Simulation summary

one adsorbed ruthenium atom on a dimerized Si(100)-(2×1) surface whose dimer atoms each carry a single chlorine atom, including reactions with the surface / DFT-PBEsol (remark: the same calculation in r2SCAN+rVV10 missed its lab check; an atom lies within the surface; it reacts with the surface, and a lower structure may well be missing) / binding energy against the free atom (positive if bound): 5.77 eV
isolated Pd atom adsorbed on the clean α-Al₂O₃(0001) surface, unreacted adsorbed state / rev-vdW-DF2 (remark: the same calculation in r2SCAN+rVV10 missed its lab check) / binding energy against the free atom (positive if bound): 1.61 eV
single Ru adatom on α-cristobalite SiO2(101) with 4.9 NH2 per nm², unreacted adsorbed state / rev-vdW-DF2 (remark: the same calculation in r2SCAN+rVV10 missed its lab check; may include a change of the surface itself; an atom lies within the surface; the surface is metastable, as it has a lower form) / binding energy against the free atom (positive if bound): 2.43 eV
single Ta adatom on θ-TaN(0001), with a full layer of NH in the places of the next N, including reactions with the surface / RPBE (remark: the same calculation in r2SCAN+rVV10 missed its lab check; it reacts with the surface, and a lower structure may well be missing; an idealized termination) / binding energy against the free atom (positive if bound): 7.74 eV